Simulation summary

compound	case	method	remark	result
P42/nmc tetragonal Hf0.5Zr0.5O2, Co on 9.38% of cation sites, compensating O vacancies on 4.69% of O sites	cell and ions relaxed to zero stress, single Zr15Hf14Co3O61 SQS cell	r²SCAN	the same calculation in r2SCAN+rVV10 missed its lab check; the tetragonal cell is distorted, and is tetragonal only on average	mean static relative permittivity at constant strain 30.8; smallest principal static relative permittivity, strain-clamped 22.8; middle eigenvalue of the static dielectric tensor at fixed strain 29.9; ε_max^S (static, largest principal value) 39.7
P21/c Hf0.5Zr0.5O2 with 6.25% of the cations replaced by Sc, charge-balanced by O vacancies at 1.56% site concentration	epitaxial constraint: polar phase (111), biaxial strain -1%, orientation of lowest energy for this phase, 1 SQS, Hf15Zr15Sc2O63	LDA	not checked against measurements; the monoclinic phase is strongly distorted	mean static relative permittivity at constant strain 22.6; static permittivity normal to the film at fixed strain, with its long axis at about 55° to the film's normal, its twofold axis at about 55° to the film's normal and the normal within its acute angle 21.9; tr(ε∞)/3 5.11; smallest principal static relative permittivity, strain-clamped 17.0; middle eigenvalue of the static dielectric tensor at fixed strain 22.0; ε_max^S (static, largest principal value) 28.6
P21/c Hf0.5Zr0.5O2 with 6.25% of the cations replaced by Ga, charge-balanced by O vacancies at 1.56% site concentration	epitaxial constraint: polar phase (001), biaxial strain +1%, orientation of lowest energy for this phase, 1 SQS, Hf15Zr15Ga2O63	PBEsol	not checked against measurements	mean static relative permittivity at constant strain 19.0; clamped static ε⊥ with the long axis and the twofold axis in-plane 21.8; tr(ε∞)/3 5.05; smallest principal static relative permittivity, strain-clamped 16.0; middle eigenvalue of the static dielectric tensor at fixed strain 19.2; ε_max^S (static, largest principal value) 21.8
perovskite BaTiO3 with 2 Sn for Ti in 8 formula units	one quasi-random cell, stress-free, space group Cm, pseudocubic axes a ≤ b ≤ c, single domain at 0 K and fixed strain	r²SCAN+rVV10 with PBEsol's Born charges and ε∞	this method missed its lab check; the cell is polar, so this may be a frozen ferroelectric's response	mean static relative permittivity 34.3; static relative permittivity along the a axis 38.6; static dielectric tensor component εbb 38.6; static k value in the c direction 25.7
perovskite phase of KTaO3	(001) film at +2% biaxial strain, space group Amm2, pseudocubic axes a ≤ b, single domain at 0 K and fixed strain	PBEsol	the same calculation in r2SCAN+rVV10 missed its lab check; the cell is polar, so this may be a frozen ferroelectric's response; the soft mode is very sensitive to the pseudopotentials	mean static relative permittivity 43.1; static εr perpendicular to the film surface 52.2; static relative permittivity along the a axis 38.5; static dielectric tensor component εbb 38.6; static k value in the c direction 52.2
Ti-doped m-ZrO2 (P21/c), 25 cat% Ti	cell and ions relaxed to zero stress, single Zr24Ti8O64 SQS cell	HSE06	-	mean static relative permittivity at constant strain 23.2; smallest principal static relative permittivity, strain-clamped 18.2; middle eigenvalue of the static dielectric tensor at fixed strain 23.0; ε_max^S (static, largest principal value) 28.3
Pca2₁ Hf0.5Zr0.5O2 with 6.25% Gd on cation sites and 3.12% F on anion sites	cell and ions relaxed to zero stress, single Hf15Zr15Gd2O62F2 SQS cell	PBEsol	-	mean static relative permittivity at constant strain 23.9; static relative permittivity εr along the long axis a at constant strain 20.9; strain-clamped static dielectric constant εbb 25.9; ε33^S (static, polar axis c) 24.9
P42/nmc tetragonal ZrO2, Ca on 3.12% of cation sites, compensating O vacancies on 1.56% of O sites	epitaxial constraint: polar phase (001), biaxial strain 0%, orientation of lowest energy for this phase, 1 SQS, Zr31CaO63	PBEsol	the same calculation in r2SCAN+rVV10 missed its lab check	mean static relative permittivity at constant strain 55.5; static relative permittivity perpendicular to the film plane, strain held fixed, 4-fold axis lying in the plane 73.8; smallest principal static relative permittivity, strain-clamped 20.6; middle eigenvalue of the static dielectric tensor at fixed strain 67.4; ε_max^S (static, largest principal value) 78.6